| formula | symmetry | system | functional | remark | result |
|---|---|---|---|---|---|
| diamond cubic Si | Fd-3m | Au on Si's site next to Se on Si's site, charge +1, spin 1, about C3v symmetry | r²SCAN on HSE06 geometries | the ground state is unsure | net spin on all the Au atoms 0.35 electrons; net spin on all the Se atoms 0.02 electrons; net spin on all the Si atoms 1.63 electrons |
| H3PO4-mediated Si–N bond scission in the SiCN model cluster SiF3-N(CH3)2 in water | - | 1 M etchant, 3 more waters treated explicitly, associative channel | PBE0-D3(BJ)/SMD//B3LYP-D4 | this method missed its lab check | Gibbs energy of the reactant complex relative to the separated reactants (25 °C) 26.1 kJ/mol; Gibbs energy of the first transition state relative to the separated reactants (Si-O forms and 4 H transfers, 25 °C) 31.1 kJ/mol; Gibbs energy of the first intermediate relative to the separated reactants (adduct, 25 °C) -50.6 kJ/mol; Gibbs energy of the second transition state relative to the separated reactants (Si-O forms, 25 °C) -19.5 kJ/mol; Gibbs energy of the second intermediate relative to the separated reactants (adduct, 25 °C) -55.2 kJ/mol; Gibbs energy of the third intermediate relative to the separated reactants (adduct, 25 °C) -52.4 kJ/mol |
| H-covered GaN(000-1) | - | reaction B(C2H5)3(g) + H* → B(C2H5)2* + C2H6(g) (exchange with a surface group; the molecule's C atom bonds to the surface group's H atom, and the rest of the molecule stays on the surface) at a surface N atom, H on three top atoms in four, 1.05 nm² cell | r²SCAN+rVV10 | - | C-H distance at the transition state (a bond that the reaction forms) 1.39 Å; B-C distance at the transition state (a bond that the reaction breaks) 1.81 Å; N-H distance at the transition state (a bond that the reaction breaks) 1.39 Å; lower bound on the transition state's imaginary frequency 1179 cm-1 |
| aqueous conversion of [Cr(C2H5O7P2)(H2O)4] (octahedral, quartet, ligand bound by 2 phosphoryl O, protonated at alcohol O and phosphoryl O) to [Cr(C2H6O7P2)(OH)(H2O)3] (octahedral, quartet, ligand bound by 2 phosphoryl O, protonated at alcohol O and phosphoryl O ×2) | - | balanced by liquid water; ligand, in any protonation state: 1-hydroxyethane-1,1-diphosphonate | ωB97M-V/SMD//B3LYP-D4 with no outer waters | not checked against measurements | standard Gibbs energy change at 25 °C 0.4 kJ/mol |
| dissociation of [Fe(C2H7O7P2)(H2O)5]⁺ into [Fe(C2H6O7P2)(H2O)4], H2O and H⁺ in water | - | ligand, in any protonation state: 1-hydroxyethane-1,1-diphosphonate | ωB97M-V/SMD//B3LYP-D4 with no outer waters and a literature proton hydration energy | this method missed its lab check; the method's mean absolute error on like measurements is 4.1 log units | pKa at 25 °C -4.6; standard Gibbs energy of reaction at 25 °C -26.3 kJ/mol |
| Mo(110) with no preadsorbed species | - | band of the rock of CH3 bonded to N (the 3rd highest in wavenumber of 4 such; one mode per cell) at the reacting site before the step NMe2* + H* → HNMe2 (earlier: HNMe2 dissociates at a bond to H), cell area 1.1 nm² | r²SCAN+rVV10 | such values missed their lab check in r2SCAN+rVV10 | harmonic wavenumber 1071 cm-1; harmonic wavenumber with D in place of H 825 cm-1 |
| bare (111)-oriented iridium surface | - | surface Ir atom (bonded to 9 Ir, and to N of the adsorbate; 0.2 Å above the adsorbate-free surface's top heavy atom; one of 2 alike) beside intact adsorbed Zr(NEtMe)4, θ = 0.63 nm⁻² | r²SCAN+rVV10 | - | shortest bond length Ir-Ir 2.73 Å; longest bond length Ir-Ir 2.80 Å; bond length Ir-N (to the adsorbate) 2.13 Å |
| a-In-Zn-O (cation ratio In:Zn = 1:2) | - | Zn atom (bonded to 4 O at 1.93 to 2.10 Å), non-defective cell, melt-quench realization 3 | r²SCAN with semicore states | such values missed their lab check; a learned potential made the glass | quadrupole coupling C_Q of ⁶⁷Zn 44.6 MHz |
| fluorinated monoclinic HfO2(001) surface with 7.6 bridging F atoms per nm² | - | intact adsorbed HBr, θ = 0.95 nm⁻² | r²SCAN on r²SCAN+rVV10 geometries | one of several forms of this termination; the surface is metastable, as it has a lower form; at best metastable, as a reacted form is lower | shift of the vacuum level by the adsorbate (relative to the adsorbate-free surface) -0.39 eV |
| anatase TiO2 | I4_1/amd, no. 141 | migration of the Be interstitial, path: the lowest for long-range travel, charge +2 | r2SCAN | not checked against measurements | migration barrier 1.25 eV; migration volume (positive if pressure raises the barrier) -0.5 Å³; slope of the migration barrier with tensile biaxial strain in the (001) plane -148 meV/%; slope of the migration barrier with tensile strain under uniaxial stress along [100] (minimum over orientations) -93 meV/%; slope of the migration barrier with tensile strain under uniaxial stress along [100] (maximum over orientations) -27 meV/% |
| Cl-covered Ge(001)-2×1 | - | reaction Si2H6(g) + Cl* → SiH3* + SiH3Cl(g) (exchange with a surface group; the two bonds swap partners) at a surface Sn atom next to Ge, 2.56 nm² surface cell | transition-state theory on r²SCAN+rVV10 | not checked against measurements | log10 of the rate of crossing the barrier in s⁻¹ (from the gas at 1 Torr, per free site, 300 °C) -13.1; log10 of the rate of crossing the barrier in s⁻¹ (from the gas at 1 Torr, per free site, 400 °C) -10.9; log10 of the rate of crossing the barrier in s⁻¹ (from the gas at 1 Torr, per free site, 500 °C) -9.2; log10 of the rate constant of crossing the barrier in s⁻¹ (from the adsorbed state, 300 °C) -4.1; log10 of the rate constant of crossing the barrier in s⁻¹ (from the adsorbed state, 400 °C) -1.6; log10 of the rate constant of crossing the barrier in s⁻¹ (from the adsorbed state, 500 °C) 0.2 |
| Al3Ru2 | I4/mmm, no. 139 | vacancy-mediated migration of Fe, on the Ru sublattice, in a pair with one Ru vacancy | PBEsol on r²SCAN geometries | not checked against measurements; an upper bound; activation energies built on it missed their lab check | migration barrier (within the (001) plane) 3.14 eV; upper bound on the migration barrier (in all three dimensions) 5.94 eV; top of the highest hop in which the guest moves (above the lowest guest-vacancy pair) 2.57 eV |
| elementary step *Al(CH3)3F + *WOF3 → *Al(CH3)2F + *WO(CH3)F3 on the W(110) surface | - | - | RPBE//rev-vdW-DF2 | this method puts whole depositions too far uphill; a pose with a barely broken bond is lower; a bond is so stretched that an adsorbate may be little more than its pieces | reaction energy (each species adsorbed separately) 0.08 eV |
| bare AlN (11-20) surface | - | neutral Zn atom on Al's site, 1.07 nm² supercell | rev-vdW-DF2//r²SCAN+rVV10 | r2SCAN+rVV10 missed its lab check | segregation energy from the fifth atomic layer to the top atomic layer (negative if favourable) -0.98 eV; segregation energy from the fifth atomic layer to the second atomic layer (negative if favourable) -0.11 eV; segregation energy from the fifth atomic layer to the third atomic layer (negative if favourable) -0.12 eV; segregation energy from the fifth atomic layer to the fourth atomic layer (negative if favourable) 0.01 eV |
| IrAl | Pm-3m | Mo migration by the vacancy mechanism, on Ir's site, paired with a vacancy of Ir | optB86b-vdW on r²SCAN geometries | the same calculation in r2SCAN missed its lab check; may not be converged with the cell's size; a structure wasn't relaxed in its final electronic state; an upper bound | activation energy of diffusion at a fixed vacancy concentration 4.89 eV |
| a-Al2O3/a-In3GaZn2O8 stack | - | Al atom (bonded to 4 O at 1.73 to 1.85 Å; 2.5 Å from the defect's centre; 5.1 Å into the amorphous Al2O3 from the interface) at an O vacancy with added F (charge +1; 5.1 Å into the amorphous Al2O3 from the interface) in a stack | r²SCAN ΔSCF on HSE06 geometries | atoms' shifts narrowly missed their lab check; one small model of the interface; the frozen core made Al's shifts 12% off in test molecules | core-level Al 2p binding-energy shift (relative to the same atom without the defect) 0.67 eV |
| a-Ga-Zn-O (cation ratio Ga:Zn = 5:1) | - | O atom (bonded to 3 Ga; 4.00 Å from the defect) at an O vacancy with one H 3.9 Å away (charge +1; as H on metal; the missing O was bonded to 3 Ga; the metals nearest to the vacant site are Ga at 1.8 Å, Ga at 2.1 Å, Ga at 2.4 Å, Ga at 2.9 Å and Ga at 3.2 Å) | r2SCAN | such values missed their lab check; a learned potential made the glass | quadrupole coupling C_Q of ¹⁷O -4.72 MHz; field-gradient asymmetry η 0.57 |
| diffusion of the O self-interstitial along the (01-12) twin boundary in corundum Al2O3 | - | with charge -2 | DD-PBE0 | the same calculation in r2SCAN missed its lab check; no finite-size charge correction | migration barrier (along [2-1-10]) 1.08 eV; migration barrier (along [01-1-1]) 0.47 eV; migration barrier in the easiest direction minus the bulk's -0.04 eV |
| amorphous oxide with a metal composition of In:Ga:Zn = 3:1:1 | - | O atom (bonded to 2 In and 1 Ga; 2.77 Å from the defect) at an O vacancy holding two H (charge 0; as two H on metals; the missing O was bonded to 2 In and 1 Ga; nearest metals In at 1.8 Å, Ga at 2.0 Å, In at 2.9 Å, Zn at 3.1 Å and In at 3.3 Å) | HSE06 on r²SCAN geometries | such values missed their lab check; a learned potential made the glass; includes a lasting rearrangement of the glass | quadrupole coupling C_Q of ¹⁷O 6.24 MHz |
| zinc-blende InP | F-43m, no. 216 | Pt in an interstitial position, defect charge q = 0, n_def = 1 × 10^20 cm^-3, T = 300 K, RTA solution | r²SCAN + T-matrix and Boltzmann transport | this method missed its lab check; rough, as an atom is too loosely held to be harmonic | phonon frequency (below which 50% of the heat is carried) 1.7 THz; phonon mean free path (below which 50% of the heat is carried) 80 nm |
| RhCl3* → RhCl2* + Cl* on Rh-precovered Al/Rh-terminated RhAl(110) (15.8 Rh/nm²) | - | surface cell area 1.01 nm² | optB88-vdW//rev-vdW-DF2 | the same calculation in rev-vdW-DF2 missed its lab check on clean surfaces' barriers; the surface itself rearranges; it may split as it lands | activation barrier from the adsorbed reactant 0.19 eV |
| bare (111)-oriented copper surface | - | C atom (bonded to 2 H and 2 C) of intact adsorbed (3-dimethylaminopropyl)dimethylindium, θ = 1.14 nm⁻² | r²SCAN on r²SCAN+rVV10 geometries | partly dissociated, with a bond stretched by over 18%; at best metastable, as a reacted form is lower | Bader charge of C (ground state) 0.07 e; Bader charge of C (with the core hole, counting its charge) -1.07 e; adsorbate's gain of Bader electrons with the core hole (which overstates the charge transfer) 0.51 |
| O vacancy close to the o-HfO2(100)/a-SiO2 heterointerface | - | site bonded to 2 Hf and 1 Si, 0.3 Å on the orthorhombic HfO2 side of interface 2 | TASK | one site in one model; the same calculation in HSE06 missed its lab check | transition level above valence band of orthorhombic HfO2 (0/-1) 4.77 eV; transition level above valence band of orthorhombic HfO2 (-1/-2) 4.93 eV |
| Ge(100)-(2×1) with one OH and one H on each dimer, all OH on the same side of the dimer row, after replacing 2.3 OH per nm² by F | - | 1.28 nm² surface cell | r²SCAN+rVV10 | - | number of broken back bonds in the cell 0 |
| clean β-Si3N4(0001) surface | - | C atom (in C11H22HfN3; bonded to 3 H and N; one of 6 alike) of reacted HfCp(NMe2)3 (split into C11H22HfN3 (on N and Si) and H (on N)), θ = 0.67 nm⁻² | r²SCAN ΔSCF on r²SCAN+rVV10 geometries | its lab check passed, but had no case like this; the surface is metastable, as it has a lower form; other products may be lower | core-level C 1s binding energy (from the vacuum level of the adsorbate-free surface, calibrated to one measured line) 290.96 eV |
| CH2OH adsorbed on Ru(0001) precovered with p-cymene at 0.6 molecules per nm² | - | 1.59 nm² cell, cymene: p-cymene | rev-vdW-DF2 | this method missed its lab check on clean surfaces; the clean surface's cell may differ in width | change in adsorption energy from the clean surface (positive if weaker) 0.04 eV |
| hydroxylated h-La2O3(0001) with 10.0 OH nm⁻² | - | C atom (in C6H17N2OZr; bonded to 3 H and C; one of 2 alike) of the adsorbed product of the step O-Zr(NEtMe)3* + H2O → O-Zr(NEtMe)2(OH)* + HNEtMe (earlier: Zr(NEtMe)4 binds at O-H and loses NEtMe as HNEtMe), θ = 0.83 nm⁻² | r²SCAN ΔSCF on r²SCAN+rVV10 geometries | not checked against measurements; one of several forms of this termination; the surface is metastable, as it has a lower form; the product may have lower forms; a little less sure, as it converged slowly | core-level C 1s binding-energy shift (relative to C bonded to 3 H and C in gaseous Zr(NEtMe)4) -1.16 eV; final-state (screening) part of the C 1s shift (relative to C bonded to 3 H and C in gaseous Zr(NEtMe)4) -0.75 eV |
| ZnGaInO4 | P2/m, no. 10 | pair made of W on the In site and a vacant Zn site, cation-ordered model, 6-fold O-coordinated In site, mean neighbour distance 2.19 Å, spin moment 1 μB at charge +2 and 0 μB at charge +1 | HSE06 | - | mass-weighted displacement ΔQ between the charge states (+2/+1) 4.40 amu^½ Å; largest displacement of an atom between the charge states (+2/+1) 0.32 Å |
| MoO2Cl2 on the bare nickel (100) surface | - | not dissociated, surface concentration 1.04E14 cm-2 | vdW-DF2 | the same calculation in r2SCAN+rVV10 missed its lab check; at best metastable, as a reacted form is lower in r2SCAN+rVV10 | adsorption energy (negative if bound) -1.40 eV |
| the fifth transition state in the aqueous cleavage of the Ge-O bond of GeF3-OSi(OH)3 (a cluster model of a silicate of Ge) by H3PO4 | - | 3 further explicit waters, etchant at 1 mol/L, associative path; at this point: H transfer | B3LYP-D4/C-PCM | - | Ge-O distance (bond to the leaving group) 1.976 Å; magnitude of the imaginary frequency 616 cm-1 |
| Si dangling bond back-bonded to two Si and one O near the HfO2/Si(001) interface | - | 0.4 Å into the Si from interface 1, the upper (001) face of Si against HfO2, total charge 0, reaction: Si-H + H′2 → Si-H′ + HH′ | HISS | one path at one site in one model; the products have a lower arrangement; the same calculation in HSE06 missed its lab check | energy of the final state relative to the neutral passivated site alone and H2 in the gas 0.38 eV |
| Al_1 on Ag(110) | - | - | transition-state theory on PBEsol with r²SCAN+rVV10's prefactor | the same calculation in r2SCAN+rVV10 missed its lab check on barriers | rate per path of hopping in the easiest direction (25 °C) 4.2e+08 s⁻¹; rate per path of hopping in the easiest direction (100 °C) 2.5e+09 s⁻¹; rate per path of hopping in the easiest direction (250 °C) 2e+10 s⁻¹; rate per path of hopping in the easiest direction (400 °C) 6.1e+10 s⁻¹ |